First-principles data

Q: What does r2SCAN+rVV10 give for the HfCl4 adsorption complex on clean Re(0001) (non-dissociative adsorption, θ = 0.95 nm⁻²)?
A: The shortest Hf(adsorbate)-Re(surface) bond length is 2.69 angstrom, the shortest Cl(adsorbate)-Re(surface) bond length is 2.62 angstrom and the largest Hf-Cl bond length change, adsorbed minus free molecule is 0.211 angstrom.